Simulation summary

HfNbMoAl (F-43m) | r2SCAN | C11 215 GPa | C12 145 GPa | C44 68.6 GPa